Task: estimate the r²SCAN result for BeAlBO4 [Pnma, #62].
Answer: net spin moment 0.00 μB/atom

Q: What does r2SCAN+rVV10 give for GeRu2O7 [P-1, #2] (remark: the magnetic order is undecided)?
A: The net spin moment is 0.20 μB/atom.